DFT results

Task: estimate the r2SCAN result for the 119Sn nuclear gamma resonance (NGR) spectrum of Sr2Au5Sn2 in C2/m, No. 12.
Answer: Sn isomer shift δ (vs. CaSnO3 or SnO2) 2.12 mm/s, electric quadrupole splitting at the tin nucleus -1.02 mm/s, Vzz at the Sn nucleus 12.1 ×10²¹ V/m² and EFG asymmetry parameter η at the Sn site 0.33

Q: What does r2SCAN+rVV10 give for the 119Sn nuclear gamma resonance (NGR) spectrum of Ag5Sn2Se7 in C2, No. 5?
A: The Sn isomer shift δ (vs. CaSnO3 or SnO2) is 1.76 mm/s, the electric quadrupole splitting at the tin nucleus is -0.73 mm/s, the Vzz at the Sn nucleus is 8.74 ×10²¹ V/m² and the EFG asymmetry parameter η at the Sn site is 0.13.

Task: estimate the r2SCAN result for the 119Sn Mössbauer spectrum of CaSnF4 in P4/mmm.
Answer: Sn isomer shift δ (vs. CaSnO3 or SnO2) 4.71 mm/s, electric quadrupole splitting at the tin nucleus 0.08 mm/s, Vzz at the Sn nucleus -0.92 ×10²¹ V/m² and EFG asymmetry parameter η at the Sn site 0.00

Q: What does r2SCAN+rVV10 give for the 119Sn nuclear gamma resonance (NGR) spectrum of Tl2SnGeBr6 in P2_1/c, No. 14?
A: The Sn isomer shift δ (vs. CaSnO3 or SnO2) is 4.10 mm/s, the electric quadrupole splitting at the tin nucleus is -0.09 mm/s, the Vzz at the Sn nucleus is 1.01 ×10²¹ V/m² and the EFG asymmetry parameter η at the Sn site is 0.30.